| Compound | Space group | Functional | Electron effective mass m* [mₑ] |
|---|---|---|---|
| Cu₂CdSnSSe₃ | Cm, no. 8 | TASK | 0.09 |
| Bi₃O₄I | P4/mmm, no. 123 | r2SCAN+D4 | 0.24 |